First-principles data

HSE06-D3(BJ)//r²SCAN+rVV10 gives the etch step (*O)2SiF2 + HCl(g) + NH3(g) → (*O)SiClF2 + *OH + NH3(g) (HCl breaking the Si-O back bond, with NH3 as the proton's relay; once the site has reacted with 1 HF) on hydroxylated α-cristobalite SiO2(101) (4.9 OH/nm², single silanols) (1.63 nm² slab model) a computed initial thin-slab band gap including surface states of 7.72 eV, a highest occupied level of the slab relative to the vacuum level before reaction of -9.16 eV, a position of the slab's lowest empty level prior to reaction, with the vacuum level set to zero of -1.44 eV, a computed gap between the highest occupied and lowest unoccupied levels of the thin slab, surface states included, after the step and loss of any gaseous product of 7.51 eV, a vacuum-referenced energy of the slab's highest occupied state after reaction and desorption of any volatile product of -8.84 eV and a slab LUMO energy vs. vacuum after reaction, with any gas-phase product removed of -1.33 eV.
HSE06-D3(BJ)//r²SCAN+rVV10 predicts that the etch step (*N)2SiF2 + HF(g) + NH3(g) → (*N)SiF3 + *NH + NH3(g) (HF breaking the Si-N back bond, with NH3 as the proton's relay; once the site has reacted with 1 HF) on NH2/NH-terminated a-Si3N4 (4.3 NH2 nm⁻², 4.3 NH nm⁻²) (Si center, neighbors before reaction F (1.59 Å), F (1.61 Å), N (1.73 Å) and N (1.75 Å), scission of the 1.75 Å bond, 1.16 nm² cell) (remark: one patch of a glass that a learned potential made; one site of one small amorphous model; the surface is metastable, as it has a lower form) has a computed initial thin-slab band gap including surface states of 4.71 eV, a highest occupied level of the slab relative to the vacuum level before reaction of -5.53 eV and a position of the slab's lowest empty level prior to reaction, with the vacuum level set to zero of -0.82 eV.
r²SCAN+rVV10 gives the etch step F2(g) → F (on a further Si and a further Si) + F (on the site's neighbour Si), with the surface's Si-Si parted (the first reaction of F2 near the Si-Si back bond of (*Si)2(*SiH)SiH; biaxially strained by +2%) on silicon (100) surface in the 2×1 reconstruction with one hydrogen atom at each end of every dimer (1.23 nm² slab model) (remark: its k-points omit Γ, so the gap may be too wide) a computed initial thin-slab band gap including surface states of 1.65 eV and a computed bandgap of the thin slab with surface states in the adsorbed-product configuration of 1.27 eV.
HSE06-D3(BJ)//r²SCAN+rVV10 gives the reaction GaH(g) → GaH* (adsorption of a growth species) on H-covered AlN(000-1) (H on three top atoms in four, 1.00 nm² cell) (remark: its k-points omit Γ, so the gap may be too wide) a computed gap of the thin slab with its surface states (before adsorption) of 4.05 eV, a highest occupied level of the slab (before adsorption, relative to vacuum) of -4.80 eV, a lowest unoccupied level of the slab (before adsorption, relative to vacuum) of -0.75 eV, a computed gap of the thin slab with its surface states (with the molecule adsorbed) of 2.71 eV, a highest occupied level of the slab (with the molecule adsorbed, relative to vacuum) of -4.74 eV and a lowest unoccupied level of the slab (with the molecule adsorbed, relative to vacuum) of -2.02 eV.
HSE06-D3(BJ)//r²SCAN+rVV10 predicts that a neutral Bi atom on Si's site in 2×1-reconstructed silicon (001) surface passivated with hydrogen (lateral cell size 2.36 nm²) (remark: its electronic state is in doubt; its k-points omit Γ, so the gap may be too wide) has a computed gap of the thin slab with its surface states (with Bi in the third atomic layer (under a dimer row)) of 0.17 eV, a highest occupied level of the slab (with Bi in the third atomic layer (under a dimer row), relative to vacuum) of -3.63 eV, a lowest unoccupied level of the slab (with Bi in the third atomic layer (under a dimer row), relative to vacuum) of -3.47 eV, a computed gap of the thin slab with its surface states (with Bi in the fourth atomic layer (between the dimer rows)) of 0.19 eV, a highest occupied level of the slab (with Bi in the fourth atomic layer (between the dimer rows), relative to vacuum) of -3.65 eV and a lowest unoccupied level of the slab (with Bi in the fourth atomic layer (between the dimer rows), relative to vacuum) of -3.46 eV.
HSE06-D3(BJ)//r²SCAN+rVV10 gives the etch step *Ga + *NH2 + HBr(g) → *Ga-Br + NH3(g) (HBr turning NH2 into NH3) on (NH2 + H)/GaN(10-10) (1 NH2 per top Ga site, 1 H per top N site) (0.99 nm² slab model) a computed initial thin-slab band gap including surface states of 3.57 eV, a highest occupied level of the slab relative to the vacuum level before reaction of -5.73 eV, a position of the slab's lowest empty level prior to reaction, with the vacuum level set to zero of -2.15 eV, a computed gap between the highest occupied and lowest unoccupied levels of the thin slab, surface states included, after the step and loss of any gaseous product of 3.58 eV, a vacuum-referenced energy of the slab's highest occupied state after reaction and desorption of any volatile product of -6.19 eV and a slab LUMO energy vs. vacuum after reaction, with any gas-phase product removed of -2.61 eV.
HSE06-D3(BJ)//r²SCAN+rVV10 predicts that the etch step (*Si)GeH3 + *Si-H → *Si + *Si + GeH4(g) (GeH4 leaving, with a neighbour's H; once the site has reacted with 2 H2) on H-terminated Si0.5Ge0.5(100)-(2×1) with one H per dimer atom (reacting Ge initially has nearest neighbors H at 1.53, 1.53 and 1.54 Å and Si at 2.39 Å and loses its bond to the one at 2.39 Å, 1.22 nm² cell) (remark: its k-points omit Γ, so the gap may be too wide; one random arrangement of the alloy) has a computed initial thin-slab band gap including surface states of 2.19 eV, a highest occupied level of the slab relative to the vacuum level before reaction of -5.31 eV, a position of the slab's lowest empty level prior to reaction, with the vacuum level set to zero of -3.12 eV and a computed Eg of the thin slab at the TS, surface states included of 1.02 eV.
HSE06-D3(BJ)//r²SCAN+rVV10 gives the etch step (*Ge)SiI3 + HF(g) + H2O(g) → *GeH + H2O(g) + SiI3F(g) (HF breaking the last Si-Ge back bond, with H2O as the proton's relay) on slab of Ge(111) whose top-layer atoms are each capped with one H (1.25 nm² slab model) (remark: its k-points omit Γ, so the gap may be too wide) a computed initial thin-slab band gap including surface states of 1.82 eV, a highest occupied level of the slab relative to the vacuum level before reaction of -5.10 eV, a position of the slab's lowest empty level prior to reaction, with the vacuum level set to zero of -3.28 eV, a computed gap between the highest occupied and lowest unoccupied levels of the thin slab, surface states included, after the step and loss of any gaseous product of 1.82 eV, a vacuum-referenced energy of the slab's highest occupied state after reaction and desorption of any volatile product of -4.87 eV and a slab LUMO energy vs. vacuum after reaction, with any gas-phase product removed of -3.05 eV.
HSE06-D3(BJ)//r²SCAN+rVV10 gives the etch step COF2(g) → COF (on 1 O and 1 Zn) + F (on 2 Zn) (COF2 breaking its C-F bond) on bare (10-10)-oriented wurtzite ZnO surface (1.34 nm² slab model) a computed initial thin-slab band gap including surface states of 2.51 eV, a highest occupied level of the slab relative to the vacuum level before reaction of -6.72 eV, a position of the slab's lowest empty level prior to reaction, with the vacuum level set to zero of -4.21 eV and a computed bandgap of the thin slab with surface states in the adsorbed-product configuration of 2.55 eV.
r²SCAN+rVV10 predicts that the reaction O-H* + AlMe2(OiPr) → O-AlMe2* + iPrOH (first ligand exchange) on hydroxylated α-Al2O3(0001), with 15.3 bridging OH per nm² (1.37 nm² cell) has a computed band gap of the thin slab before the reaction step (surface states included) of 4.97 eV, a computed thin-slab Eg at the TS including surface states of 5.00 eV and a computed E_gap (thin slab, incl. surface states, after reaction, any gas product removed) of 5.10 eV.
HSE06-D3(BJ)//r²SCAN+rVV10 predicts that the reaction Si2H6(g) + H* → SiH3* + SiH4(g) (exchange with a surface group; the molecule's Si atom bonds to the surface group's H atom, and the rest of the molecule stays on the surface) at a surface P atom on H-capped (2×2) InP(001) (one H on each dimer, 1.39 nm² cell) (remark: its k-points omit Γ, so the gap may be too wide) has a computed band gap of the thin slab before the reaction step (surface states included) of 1.89 eV, a highest occupied level of the slab relative to the vacuum level before the reaction of -5.30 eV, a slab ε_LUMO referenced to the vacuum level (before reaction) of -3.41 eV, a computed thin-slab Eg at the TS including surface states of 1.72 eV, a computed E_gap (thin slab, incl. surface states, after reaction, any gas product removed) of 1.84 eV and a vacuum-referenced highest occupied level of the reacted slab once any volatile product has desorbed of -5.18 eV.